optB88-vdW//rev-vdW-DF2 predicts that the reaction Al(CH3)* → Al* + CH3* on Al-terminated Al3Ta(110) (remark: the same calculation in rev-vdW-DF2 missed its lab check) has a forward barrier Ea,fwd, referenced to the adsorbed reactant of 0.56 eV. scalar-relativistic r2SCAN gives the oxygen–iridium neutral-atom pair in isolation (putative electronic ground state) a highest occupied molecular orbital (HOMO) energy at r = 0.5 Å of -5.02 eV, a highest occupied molecular orbital (HOMO) energy at r = 0.6 Å of -4.38 eV, a highest occupied molecular orbital (HOMO) energy at r = 0.7 Å of -3.80 eV, a highest occupied molecular orbital (HOMO) energy at r = 0.8 Å of -3.46 eV, a highest occupied molecular orbital (HOMO) energy at r = 0.9 Å of -3.28 eV and a highest occupied molecular orbital (HOMO) energy at r = 1 Å of -3.26 eV. scalar-relativistic CCSD(T) gives the fluorine–cesium neutral-atom pair in isolation (lowest state identified, atoms colliding head-on, vs. initial relative kinetic energy) (remark: not checked against measurements) a distance of closest approach at 1 eV of 1.599 Å, a distance of closest approach at 3 eV of 1.531 Å, a distance of closest approach at 10 eV of 1.379 Å, a distance of closest approach at 30 eV of 1.183 Å, a distance of closest approach at 100 eV of 0.951 Å and a distance of closest approach at 300 eV of 0.728 Å. a collision-limit estimate on ωB97M(2)//PBE0-D3(BJ) predicts that the gas-phase reaction Si(hmds)(OMe)3 → Si(OMe)3 + hmds (hmds: bis(trimethylsilyl)amido) (remark: not checked against measurements) has an upper bound on log10(k∞/s⁻¹) at 200 °C of -34.5, an upper bound on log10(k∞/s⁻¹) at 300 °C of -24.7 and an upper bound on log10(k∞/s⁻¹) at 400 °C of -17.8.